Relaxed structures from a DFT study of Ta on Se's site in free-standing monolayer 2H-WSe2

They can include metastable forms and reference structures, such as a clean host or a free molecule. Learned potentials proposed many of the starting structures, and made any amorphous part.

A slab (Se71TaW36, charge +2, net moment 1 μB), relaxed in r2SCAN+rVV10:
108
Lattice="19.7951 0 0 -9.8975 17.143 0 0 0 19" pbc="T T F"
Se 0.01 1.899 7.688
Se 3.362 1.864 7.835
Se 1.643 4.846 7.819
Se -8.183 16.156 7.836
Se 8.172 16.154 7.819
Se 16.504 1.91 7.908
Se -1.65 4.752 7.908
Se 4.967 4.76 7.922
Se 3.308 7.631 7.931
Se -0.009 7.655 7.923
Se 1.647 10.49 7.946
Se 4.952 10.474 7.948
Se 3.286 13.328 7.945
Se 6.591 13.319 7.931
Se 9.908 13.318 7.922
Se -4.913 16.17 7.936
Se 4.913 16.18 7.923
Se 6.611 1.913 7.955
Se 9.907 1.909 7.976
Se 13.201 1.911 7.961
Se 8.261 4.759 7.966
Se 11.557 4.762 7.978
Se 14.854 4.758 7.965
Se -3.304 7.612 7.962
Se 6.609 7.619 7.953
Se 9.91 7.611 7.972
Se 13.201 7.61 7.979
Se -4.948 10.466 7.977
Se -1.66 10.482 7.962
Se 8.253 10.466 7.953
Se 11.556 10.466 7.966
Se -6.599 13.318 7.955
Se -3.298 13.328 7.966
Se -0.005 13.336 7.964
Se -1.644 16.191 7.965
Se 1.639 16.196 7.961
W -0.003 0.017 9.388
W 1.634 2.85 9.386
W 3.298 0 9.546
W 16.498 0.001 9.542
W -1.507 2.775 9.536
W -0.001 5.712 9.543
W 6.594 0.007 9.621
W 9.895 0.001 9.637
W 13.2 0.001 9.618
W 14.878 2.845 9.613
W 4.915 2.857 9.581
W 8.248 2.859 9.636
W 11.561 2.859 9.643
W -3.273 5.692 9.614
W 3.291 5.692 9.563
W 6.597 5.712 9.616
W 9.901 5.71 9.642
W 13.211 5.705 9.644
W -1.649 8.567 9.619
W 1.651 8.576 9.599
W 4.949 8.567 9.613
W 8.255 8.567 9.628
W 11.552 8.57 9.642
W 14.852 8.558 9.644
W -3.302 11.43 9.638
W -0.003 11.425 9.625
W 3.302 11.426 9.616
W 6.603 11.43 9.613
W 9.899 11.431 9.617
W 13.195 11.427 9.637
W -8.265 14.315 9.582
W -4.957 14.286 9.622
W -1.653 14.287 9.634
W 1.651 14.289 9.625
W 4.945 14.282 9.598
W 8.263 14.303 9.563
Se 3.182 1.892 11.236
Se 16.606 1.875 11.235
Se -1.57 4.68 11.236
Se 1.6 4.687 11.181
Se -8.296 16.299 11.237
Se 8.288 16.269 11.181
Ta 0.344 1.709 11.27
Se 6.559 1.917 11.278
Se 9.901 1.905 11.305
Se 13.231 1.898 11.294
Se 14.883 4.74 11.292
Se 4.922 4.755 11.255
Se 8.237 4.762 11.3
Se 11.557 4.76 11.312
Se -3.277 7.592 11.294
Se 0.011 7.593 11.252
Se 3.287 7.587 11.255
Se 6.592 7.616 11.286
Se 9.898 7.618 11.306
Se 13.203 7.611 11.312
Se -4.948 10.473 11.306
Se -1.647 10.467 11.296
Se 1.654 10.468 11.282
Se 4.953 10.474 11.281
Se 8.247 10.482 11.286
Se 11.54 10.485 11.301
Se -3.309 13.34 11.299
Se 0.004 13.331 11.294
Se 3.308 13.332 11.282
Se -6.629 13.361 11.278
Se 6.619 13.359 11.255
Se 9.89 13.359 11.256
Se -4.974 16.205 11.264
Se -1.66 16.195 11.299
Se 1.658 16.192 11.295
Se 4.977 16.193 11.251

A slab (Se71TaW36, charge +1), relaxed in r2SCAN+rVV10:
108
Lattice="19.7951 0 0 -9.8975 17.143 0 0 0 19" pbc="T T F"
Se 0.001 1.904 7.691
Se 3.347 1.872 7.855
Se 16.455 1.877 7.862
Se -1.646 4.81 7.862
Se 1.645 4.819 7.854
Se 4.954 4.764 7.941
Se 14.843 4.764 7.945
Se -0.001 7.661 7.929
Se 9.899 13.327 7.942
Se -8.199 16.166 7.858
Se -4.912 16.168 7.93
Se 4.912 16.169 7.928
Se 8.198 16.166 7.856
Se 6.608 1.909 7.955
Se 9.898 1.908 7.972
Se 13.19 1.909 7.955
Se 8.252 4.763 7.971
Se 11.546 4.763 7.972
Se -3.307 7.622 7.956
Se 3.308 7.624 7.952
Se 6.602 7.62 7.97
Se 9.899 7.618 7.977
Se 13.195 7.619 7.973
Se -4.952 10.473 7.973
Se -1.654 10.485 7.964
Se 1.653 10.485 7.962
Se 4.952 10.474 7.97
Se 8.249 10.473 7.971
Se 11.548 10.472 7.972
Se -6.599 13.323 7.956
Se -3.294 13.325 7.964
Se -0.001 13.333 7.968
Se 3.293 13.325 7.962
Se 6.598 13.323 7.953
Se -1.64 16.189 7.963
Se 1.64 16.189 7.963
W 0 0.061 9.441
W 1.6 2.827 9.437
W -1.588 2.822 9.452
W -0.001 5.72 9.544
W -6.593 17.139 9.544
W 6.592 17.139 9.544
W 6.598 0.001 9.617
W 9.897 0.002 9.635
W 13.198 0.001 9.616
W 4.92 2.852 9.59
W 8.243 2.858 9.635
W 11.553 2.857 9.635
W 14.875 2.852 9.593
W -3.28 5.691 9.593
W 3.282 5.692 9.588
W 6.592 5.71 9.629
W 9.898 5.714 9.642
W 13.205 5.709 9.631
W -4.947 8.566 9.636
W -1.65 8.57 9.617
W 1.651 8.57 9.615
W 4.947 8.566 9.633
W 8.249 8.571 9.641
W 11.548 8.571 9.642
W -6.602 11.432 9.636
W -3.302 11.427 9.635
W 0 11.427 9.632
W 3.302 11.427 9.633
W 6.602 11.432 9.633
W 9.898 11.436 9.629
W -8.258 14.313 9.591
W -4.951 14.285 9.617
W -1.651 14.286 9.633
W 1.651 14.286 9.632
W 4.95 14.285 9.615
W 8.258 14.312 9.589
Se 3.196 1.887 11.215
Se 16.599 1.885 11.216
Se -1.581 4.681 11.218
Se 1.585 4.682 11.211
Se -8.285 16.289 11.217
Se 8.284 16.286 11.211
Ta 0.027 1.898 11.259
Se 6.563 1.908 11.278
Se 9.898 1.907 11.301
Se 13.232 1.906 11.279
Se 4.92 4.745 11.268
Se 14.876 4.744 11.272
Se 8.239 4.76 11.301
Se 11.556 4.759 11.302
Se -3.283 7.587 11.28
Se 0.001 7.594 11.258
Se 3.285 7.587 11.277
Se 6.592 7.612 11.3
Se 9.897 7.619 11.309
Se 13.203 7.612 11.303
Se -4.951 10.475 11.301
Se -1.649 10.467 11.295
Se 1.65 10.467 11.293
Se 4.951 10.475 11.299
Se 8.25 10.485 11.301
Se 11.544 10.485 11.302
Se -3.307 13.337 11.295
Se 0 13.333 11.297
Se 3.307 13.337 11.293
Se -6.619 13.362 11.279
Se 6.618 13.362 11.277
Se 9.897 13.366 11.269
Se -4.97 16.203 11.259
Se -1.657 16.195 11.295
Se 1.657 16.195 11.294
Se 4.97 16.202 11.258

A slab (Se71TaW36, charge +1), relaxed in r2SCAN+rVV10:
108
Lattice="19.7951 0 0 -9.8975 17.143 0 0 0 19" pbc="T T F"
Se 0 1.907 7.692
Se 3.344 1.877 7.859
Se 16.452 1.877 7.858
Se -1.645 4.818 7.858
Se 1.646 4.818 7.859
Se 4.954 4.767 7.943
Se 14.842 4.767 7.943
Se 0 7.664 7.929
Se 9.898 13.331 7.943
Se -8.199 16.17 7.858
Se -4.911 16.172 7.93
Se 4.912 16.172 7.93
Se 8.199 16.17 7.858
Se 6.607 1.912 7.954
Se 9.898 1.912 7.972
Se 13.189 1.912 7.954
Se 8.251 4.767 7.971
Se 11.545 4.767 7.971
Se -3.307 7.626 7.954
Se 3.308 7.626 7.954
Se 6.602 7.623 7.971
Se 9.898 7.622 7.977
Se 13.194 7.623 7.971
Se -4.952 10.477 7.971
Se -1.653 10.488 7.963
Se 1.654 10.488 7.963
Se 4.953 10.477 7.971
Se 8.249 10.476 7.971
Se 11.547 10.476 7.971
Se -6.598 13.327 7.955
Se -3.293 13.328 7.963
Se 0 13.336 7.968
Se 3.294 13.328 7.963
Se 6.599 13.326 7.954
Se -1.639 16.192 7.963
Se 1.64 16.192 7.963
W 0 0.066 9.444
W -1.594 2.828 9.444
W 1.595 2.828 9.444
W 3.305 0 9.544
W 16.49 -0.001 9.544
W 0.001 5.723 9.544
W 6.598 0.004 9.616
W 9.898 0.005 9.634
W 13.198 0.004 9.616
W 4.921 2.855 9.591
W 8.243 2.861 9.635
W 11.553 2.861 9.634
W 14.876 2.855 9.591
W -3.28 5.695 9.591
W 3.281 5.695 9.591
W 6.592 5.713 9.63
W 9.898 5.717 9.641
W 13.204 5.713 9.629
W -4.947 8.569 9.634
W -1.65 8.573 9.616
W 1.651 8.573 9.616
W 4.947 8.569 9.634
W 8.248 8.574 9.641
W 11.547 8.574 9.641
W -6.602 11.436 9.634
W -3.301 11.43 9.634
W 0 11.43 9.632
W 3.302 11.43 9.634
W 6.602 11.435 9.634
W 9.898 11.44 9.63
W -8.257 14.316 9.591
W -4.95 14.288 9.616
W -1.65 14.289 9.632
W 1.651 14.289 9.632
W 4.951 14.288 9.616
W 8.258 14.316 9.591
Se 3.197 1.89 11.215
Se 16.599 1.89 11.215
Se -1.583 4.685 11.215
Se 1.584 4.684 11.215
Se -8.284 16.291 11.215
Se 8.284 16.29 11.215
Ta 0 1.906 11.259
Se 6.564 1.91 11.279
Se 9.898 1.91 11.3
Se 13.232 1.91 11.278
Se 4.92 4.748 11.27
Se 14.876 4.748 11.27
Se 8.239 4.763 11.301
Se 11.557 4.763 11.301
Se -3.284 7.59 11.278
Se 0 7.597 11.258
Se 3.284 7.59 11.278
Se 6.592 7.615 11.301
Se 9.898 7.622 11.308
Se 13.203 7.615 11.301
Se -4.95 10.478 11.3
Se -1.65 10.47 11.294
Se 1.65 10.47 11.294
Se 4.951 10.478 11.3
Se 8.251 10.488 11.301
Se 11.545 10.488 11.301
Se -3.307 13.34 11.294
Se 0 13.336 11.297
Se 3.307 13.34 11.294
Se -6.618 13.365 11.278
Se 6.619 13.365 11.278
Se 9.898 13.37 11.27
Se -4.969 16.206 11.259
Se -1.657 16.198 11.294
Se 1.658 16.198 11.294
Se 4.97 16.205 11.259

A slab (Se71TaW36, net moment 1 μB), relaxed in r2SCAN+rVV10:
108
Lattice="19.7951 0 0 -9.8975 17.143 0 0 0 19" pbc="T T F"
Se 0 1.91 7.69
Se 3.354 1.857 7.813
Se 16.441 1.857 7.813
Se -1.651 4.827 7.808
Se 1.652 4.827 7.808
Se 6.607 1.904 7.921
Se 9.898 1.905 7.937
Se 13.189 1.904 7.921
Se 4.953 4.763 7.904
Se 8.25 4.762 7.938
Se 11.546 4.762 7.939
Se 14.843 4.764 7.904
Se -3.311 7.624 7.919
Se 3.312 7.624 7.919
Se 6.602 7.621 7.94
Se 9.898 7.619 7.946
Se 13.194 7.621 7.94
Se 0 7.677 7.876
Se -4.954 10.478 7.94
Se -1.655 10.49 7.927
Se 1.656 10.49 7.927
Se 4.955 10.478 7.94
Se 8.25 10.475 7.944
Se 11.546 10.475 7.944
Se -6.603 13.331 7.928
Se -3.297 13.329 7.932
Se 0.001 13.335 7.934
Se 3.298 13.329 7.932
Se 6.604 13.331 7.928
Se 9.898 13.328 7.923
Se -8.256 16.19 7.879
Se -4.93 16.169 7.904
Se -1.643 16.188 7.93
Se 1.644 16.188 7.93
Se 4.931 16.169 7.904
Se 8.257 16.19 7.879
W -1.618 2.848 9.383
W 1.618 2.848 9.383
W 0 0.128 9.513
W 0 5.746 9.499
W 3.281 5.69 9.55
W -6.605 17.134 9.527
W 6.606 17.134 9.527
W 9.898 0 9.599
W 4.92 2.851 9.55
W 8.243 2.854 9.6
W 11.553 2.854 9.6
W 14.876 2.851 9.55
W -3.28 5.69 9.55
W 6.59 5.708 9.594
W 9.898 5.712 9.608
W 13.206 5.709 9.594
W -4.946 8.568 9.6
W -1.648 8.572 9.575
W 1.649 8.572 9.574
W 4.947 8.568 9.6
W 8.248 8.57 9.61
W 11.548 8.57 9.61
W -6.601 11.435 9.605
W -3.301 11.429 9.6
W 0 11.428 9.595
W 3.302 11.429 9.6
W 6.602 11.435 9.605
W 9.898 11.434 9.604
W -4.951 14.284 9.588
W -1.65 14.286 9.598
W 1.651 14.285 9.598
W 4.952 14.284 9.589
W 8.261 14.303 9.576
W 11.535 14.302 9.575
W -3.303 17.139 9.582
W 3.305 17.14 9.582
Se 3.188 1.893 11.165
Se 6.559 1.906 11.24
Se 13.237 1.906 11.24
Se 16.608 1.893 11.165
Se -1.561 4.677 11.181
Se 1.562 4.677 11.181
Se 4.917 4.741 11.231
Se 14.879 4.741 11.232
Se -3.281 7.585 11.237
Se 0 7.605 11.22
Se 3.282 7.585 11.237
Se -4.974 16.202 11.231
Se 4.975 16.202 11.231
Se -8.294 16.276 11.205
Se 8.295 16.276 11.205
Se 9.898 1.904 11.264
Ta 0 2.245 11.31
Se 8.238 4.757 11.265
Se 11.558 4.757 11.265
Se 6.59 7.61 11.267
Se 9.898 7.616 11.275
Se 13.206 7.61 11.267
Se -4.948 10.475 11.267
Se -1.649 10.467 11.256
Se 1.65 10.467 11.256
Se 4.949 10.475 11.267
Se 8.249 10.482 11.272
Se 11.547 10.482 11.272
Se -3.305 13.337 11.262
Se 0.001 13.332 11.262
Se 3.306 13.337 11.262
Se -6.614 13.359 11.255
Se 6.615 13.359 11.255
Se 9.898 13.36 11.253
Se -1.658 16.194 11.259
Se 1.659 16.195 11.259

A slab (Se71TaW36, net moment 1 μB), relaxed in r2SCAN+rVV10:
108
Lattice="19.7951 0 0 -9.8975 17.143 0 0 0 19" pbc="T T F"
Se 0.002 1.903 7.689
Se 3.353 1.875 7.808
Se 1.633 4.834 7.813
Se -8.195 16.157 7.806
Se 8.175 16.168 7.812
Se 6.606 1.914 7.918
Se 9.899 1.91 7.939
Se 13.195 1.911 7.927
Se 16.497 1.913 7.88
Se -1.657 4.754 7.88
Se 4.949 4.765 7.903
Se 8.248 4.765 7.939
Se 11.543 4.764 7.944
Se 14.839 4.765 7.923
Se -3.306 7.616 7.927
Se -0.013 7.645 7.904
Se 3.299 7.628 7.92
Se 6.596 7.622 7.937
Se 9.895 7.62 7.945
Se 13.192 7.62 7.944
Se -4.953 10.471 7.939
Se -1.656 10.481 7.931
Se 1.647 10.484 7.929
Se 4.946 10.477 7.936
Se 8.244 10.476 7.938
Se 11.544 10.474 7.939
Se -6.604 13.321 7.918
Se -3.294 13.322 7.926
Se -0.002 13.333 7.933
Se 3.29 13.331 7.929
Se 6.59 13.328 7.919
Se 9.894 13.331 7.903
Se -4.901 16.162 7.875
Se -1.638 16.19 7.926
Se 1.641 16.192 7.931
Se 4.917 16.187 7.903
W 0.006 0.031 9.38
W 1.622 2.835 9.384
W 16.488 0.012 9.527
W -1.54 2.793 9.514
W 4.916 2.854 9.55
W -0.014 5.712 9.528
W 3.277 5.693 9.55
W -8.263 14.316 9.549
W 8.254 14.315 9.549
W -6.574 17.128 9.499
W 6.596 0 9.574
W 9.896 0.003 9.599
W 13.193 0.004 9.588
W 8.241 2.858 9.599
W 11.551 2.857 9.604
W 14.864 2.86 9.575
W 6.586 5.71 9.594
W 9.893 5.716 9.609
W 13.198 5.712 9.603
W 16.501 5.696 9.576
W -1.655 8.57 9.588
W 1.641 8.57 9.582
W 4.941 8.569 9.599
W 8.243 8.573 9.607
W 11.543 8.574 9.609
W 14.847 8.566 9.604
W -3.303 11.427 9.6
W -0.004 11.428 9.598
W 3.296 11.429 9.599
W 6.596 11.436 9.599
W 9.894 11.441 9.594
W 13.192 11.433 9.599
W -4.951 14.287 9.574
W -1.653 14.287 9.595
W 1.647 14.288 9.598
W 4.945 14.293 9.582
Se 3.179 1.871 11.18
Se 6.557 1.908 11.237
Se 16.59 1.903 11.206
Se -1.602 4.68 11.205
Se 1.581 4.672 11.165
Se 4.912 4.745 11.231
Se -0.006 7.592 11.23
Se 3.277 7.586 11.239
Se -6.622 13.367 11.237
Se 6.616 13.368 11.239
Se 9.893 13.373 11.23
Se -4.963 16.198 11.219
Se 4.968 16.207 11.23
Se -8.28 16.311 11.182
Se 8.29 16.294 11.163
Ta 0.294 1.728 11.311
Se 9.894 1.906 11.266
Se 13.224 1.907 11.255
Se 14.866 4.749 11.253
Se 8.232 4.76 11.266
Se 11.549 4.76 11.271
Se -3.288 7.593 11.255
Se 6.586 7.613 11.264
Se 9.892 7.622 11.274
Se 13.198 7.616 11.271
Se -4.953 10.477 11.266
Se -1.652 10.47 11.261
Se 1.645 10.468 11.259
Se 4.945 10.478 11.263
Se 8.246 10.489 11.264
Se 11.54 10.49 11.266
Se -3.311 13.339 11.255
Se -0.004 13.335 11.262
Se 3.304 13.34 11.258
Se -1.661 16.196 11.255
Se 1.653 16.195 11.261

A slab (Se71TaW36, charge +1), relaxed in HSE06:
108
Lattice="19.7233 0 0 -9.8616 17.0809 0 0 0 19" pbc="T T F"
Se 0 1.898 7.696
Se 3.336 1.866 7.855
Se 16.396 1.871 7.866
Se 4.937 4.747 7.943
Se 14.789 4.747 7.949
Se -1.641 4.793 7.866
Se 1.639 4.803 7.855
Se -0.002 7.634 7.931
Se 9.862 13.279 7.945
Se -8.17 16.107 7.859
Se -4.893 16.11 7.931
Se 4.894 16.111 7.931
Se 8.168 16.107 7.858
Se 6.583 1.903 7.956
Se 9.863 1.902 7.974
Se 13.142 1.903 7.958
Se 8.222 4.747 7.973
Se 11.504 4.747 7.975
Se -3.295 7.594 7.96
Se 3.295 7.597 7.955
Se 6.578 7.593 7.972
Se 9.863 7.591 7.979
Se 13.147 7.592 7.976
Se -4.935 10.435 7.975
Se -1.648 10.447 7.966
Se 1.647 10.447 7.964
Se 4.934 10.436 7.972
Se 8.219 10.435 7.973
Se 11.505 10.435 7.975
Se -6.576 13.276 7.958
Se -3.282 13.277 7.966
Se -0.001 13.285 7.97
Se 3.281 13.277 7.964
Se 6.574 13.276 7.955
Se -1.634 16.131 7.965
Se 1.634 16.131 7.965
W 0 0.06 9.439
W 1.596 2.818 9.433
W -1.582 2.812 9.453
W -0.001 5.699 9.543
W -6.569 17.078 9.541
W 6.568 17.078 9.543
W 6.574 0.001 9.614
W 9.862 0.002 9.633
W 13.15 0.001 9.615
W 4.902 2.843 9.588
W 8.213 2.848 9.633
W 11.511 2.848 9.634
W 14.821 2.843 9.593
W -3.269 5.67 9.594
W 3.27 5.671 9.587
W 6.568 5.689 9.627
W 9.862 5.694 9.64
W 13.157 5.689 9.631
W -4.929 8.535 9.635
W -1.644 8.539 9.616
W 1.644 8.539 9.613
W 4.929 8.535 9.632
W 8.218 8.54 9.639
W 11.505 8.54 9.641
W -6.578 11.391 9.635
W -3.29 11.386 9.634
W 0 11.386 9.631
W 3.289 11.386 9.632
W 6.578 11.391 9.632
W 9.862 11.396 9.629
W -4.933 14.234 9.615
W -1.645 14.235 9.631
W 1.644 14.234 9.63
W 4.932 14.234 9.613
W -8.23 14.262 9.591
W 8.229 14.26 9.589
Se 3.186 1.879 11.21
Se 16.536 1.878 11.212
Se -1.575 4.666 11.215
Se 1.579 4.665 11.206
Se -8.253 16.232 11.212
Se 8.253 16.227 11.207
Ta 0.035 1.891 11.266
Se 6.539 1.901 11.272
Se 9.861 1.9 11.295
Se 13.183 1.9 11.275
Se 4.903 4.729 11.264
Se 8.209 4.743 11.296
Se 11.514 4.742 11.298
Se 14.821 4.728 11.27
Se -3.272 7.56 11.276
Se 0.001 7.567 11.254
Se 3.273 7.56 11.271
Se 6.568 7.585 11.295
Se 9.861 7.591 11.304
Se 13.155 7.585 11.299
Se -4.933 10.437 11.297
Se -1.644 10.43 11.29
Se 1.644 10.429 11.289
Se 4.933 10.437 11.294
Se 8.22 10.447 11.296
Se 11.502 10.447 11.298
Se -6.595 13.314 11.274
Se -3.295 13.29 11.29
Se 0 13.285 11.293
Se 3.295 13.289 11.289
Se 6.594 13.314 11.272
Se 9.86 13.318 11.266
Se -4.952 16.145 11.253
Se -1.651 16.137 11.29
Se 1.651 16.136 11.289
Se 4.952 16.143 11.254

A slab (Se71TaW36, net moment 1 μB), relaxed in HSE06:
108
Lattice="19.7233 0 0 -9.8616 17.0809 0 0 0 19" pbc="T T F"
Se 0 1.904 7.688
Se 3.34 1.852 7.804
Se 16.383 1.852 7.804
Se -1.649 4.811 7.793
Se 1.649 4.812 7.793
Se 6.582 1.898 7.907
Se 9.862 1.899 7.923
Se 13.142 1.898 7.907
Se 4.935 4.746 7.892
Se 8.22 4.745 7.925
Se 11.503 4.745 7.925
Se 14.788 4.747 7.892
Se -3.3 7.595 7.906
Se 0 7.648 7.863
Se 3.301 7.595 7.906
Se 6.578 7.593 7.926
Se 9.862 7.592 7.932
Se 13.146 7.593 7.926
Se -4.937 10.44 7.925
Se 4.937 10.44 7.925
Se 8.219 10.437 7.93
Se 11.504 10.437 7.93
Se -1.65 10.452 7.912
Se 1.65 10.452 7.912
Se -6.58 13.284 7.914
Se -3.285 13.281 7.917
Se 0 13.287 7.919
Se 3.286 13.281 7.917
Se 6.581 13.284 7.914
Se 9.862 13.279 7.909
Se -8.224 16.13 7.862
Se -4.913 16.111 7.89
Se -1.638 16.13 7.915
Se 1.638 16.13 7.916
Se 4.913 16.111 7.89
Se 8.224 16.13 7.862
W -1.612 2.846 9.37
W 1.613 2.847 9.369
W 0 0.113 9.489
W 4.903 2.843 9.536
W 14.82 2.843 9.536
W -3.27 5.669 9.536
W 0 5.721 9.48
W 3.27 5.669 9.536
W -6.582 17.071 9.511
W 6.583 17.071 9.511
W 9.862 0 9.581
W 8.213 2.844 9.582
W 11.511 2.844 9.582
W 6.566 5.688 9.578
W 9.862 5.692 9.59
W 13.158 5.688 9.578
W -4.929 8.538 9.583
W -1.643 8.542 9.557
W 1.643 8.541 9.557
W 4.93 8.538 9.583
W 8.218 8.539 9.592
W 11.506 8.539 9.593
W -6.578 11.393 9.587
W -3.29 11.388 9.582
W 0 11.387 9.577
W 3.29 11.388 9.582
W 6.578 11.393 9.587
W 9.862 11.393 9.586
W -4.933 14.234 9.57
W -1.645 14.234 9.58
W 1.645 14.234 9.58
W 4.934 14.234 9.57
W 8.232 14.253 9.558
W 11.492 14.253 9.558
W -3.292 17.078 9.565
W 3.292 17.078 9.565
Se 3.176 1.886 11.145
Se 16.547 1.886 11.145
Se 6.537 1.899 11.22
Se 9.862 1.897 11.243
Se 13.187 1.899 11.22
Se -1.554 4.663 11.162
Se 1.554 4.663 11.162
Se 4.901 4.725 11.214
Se 8.208 4.74 11.244
Se 11.515 4.74 11.245
Se 14.823 4.725 11.214
Se -3.27 7.559 11.217
Se 0 7.576 11.197
Se 3.27 7.559 11.217
Se 6.566 7.583 11.246
Se 13.158 7.583 11.246
Se -4.931 10.438 11.245
Se -1.643 10.429 11.234
Se 1.644 10.429 11.234
Se 4.931 10.438 11.245
Se -6.591 13.311 11.233
Se -3.293 13.289 11.24
Se 0 13.284 11.24
Se 3.294 13.289 11.24
Se 6.591 13.311 11.233
Se 9.862 13.311 11.232
Se -4.956 16.143 11.21
Se -1.652 16.136 11.238
Se 1.652 16.136 11.238
Se 4.956 16.143 11.21
Se -8.263 16.216 11.185
Se 8.264 16.216 11.185
Ta 0.002 2.236 11.312
Se 9.862 7.589 11.254
Se 8.219 10.444 11.25
Se 11.505 10.445 11.25

A slab (Se71TaW36, charge -1), relaxed in r2SCAN+rVV10:
108
Lattice="19.7951 0 0 -9.8975 17.143 0 0 0 19" pbc="T T F"
Se 1.661 4.97 7.704
Se 8.118 16.104 7.74
Se 0.098 1.841 7.921
Se 3.301 1.874 7.915
Se 16.546 1.891 7.916
Se -1.594 4.728 7.929
Se 4.958 4.77 7.905
Se 8.266 4.751 7.945
Se -3.284 7.595 7.947
Se 6.612 7.618 7.913
Se 9.922 7.596 7.943
Se -0.014 7.688 7.898
Se 3.313 7.69 7.886
Se 11.568 10.444 7.939
Se -1.666 10.5 7.939
Se 1.63 10.519 7.907
Se 4.937 10.489 7.898
Se 8.254 10.454 7.913
Se 3.264 13.345 7.91
Se 6.556 13.295 7.879
Se 9.901 13.295 7.905
Se -0.028 13.358 7.941
Se -8.186 16.11 7.856
Se -4.943 16.18 7.942
Se 1.625 16.204 7.941
Se 4.904 16.184 7.902
Se 6.584 1.918 7.954
Se 9.902 1.91 7.962
Se 13.219 1.909 7.951
Se 11.578 4.747 7.962
Se 14.893 4.737 7.966
Se 13.224 7.59 7.962
Se -4.94 10.454 7.96
Se -6.593 13.299 7.951
Se -3.316 13.339 7.961
Se -1.671 16.208 7.966
W 1.718 3.165 9.435
W 9.811 16.891 9.416
W 0.078 5.769 9.531
W 3.284 5.78 9.531
W 8.196 14.261 9.525
W 6.601 17.096 9.535
W 6.567 0.012 9.626
W 9.89 0.008 9.623
W -1.535 2.776 9.581
W 11.567 2.848 9.626
W 14.903 2.819 9.607
W 4.913 2.879 9.584
W 8.243 2.859 9.62
W -3.233 5.687 9.606
W 6.6 5.721 9.583
W 9.914 5.7 9.615
W 13.232 5.689 9.627
W -4.924 8.547 9.624
W -1.65 8.593 9.597
W 1.652 8.618 9.562
W 4.957 8.599 9.567
W 8.255 8.56 9.586
W 11.564 8.551 9.614
W -3.303 11.432 9.621
W -0.01 11.449 9.598
W 3.29 11.443 9.574
W 6.587 11.417 9.565
W 9.899 11.4 9.579
W 13.199 11.402 9.618
W -4.963 14.29 9.624
W -1.668 14.296 9.622
W 1.633 14.296 9.598
W 4.93 14.271 9.561
W 11.535 14.27 9.583
W -6.613 17.076 9.596
W 3.29 17.138 9.599
Ta 0.548 1.614 11.033
Se 16.621 1.836 11.243
Se 3.178 1.917 11.217
Se -1.513 4.695 11.226
Se 4.918 4.804 11.225
Se 1.666 4.873 11.249
Se 0.018 7.646 11.228
Se 6.593 7.626 11.242
Se 3.304 7.659 11.221
Se 1.652 10.496 11.248
Se 4.944 10.488 11.237
Se 8.238 10.469 11.239
Se 3.295 13.338 11.245
Se 6.582 13.319 11.222
Se 9.851 13.316 11.215
Se 8.212 16.143 11.207
Se 4.958 16.173 11.227
Se 6.553 1.934 11.273
Se 9.899 1.91 11.287
Se 13.24 1.888 11.276
Se 14.916 4.725 11.273
Se 8.238 4.77 11.269
Se 11.569 4.751 11.287
Se -3.257 7.588 11.276
Se 9.899 7.611 11.268
Se 13.218 7.597 11.285
Se -4.942 10.458 11.285
Se -1.644 10.485 11.273
Se 11.537 10.461 11.27
Se -6.625 13.32 11.272
Se -3.314 13.336 11.287
Se -0.006 13.344 11.272
Se -8.314 16.196 11.256
Se -4.969 16.191 11.296
Se -1.668 16.206 11.284
Se 1.649 16.191 11.274
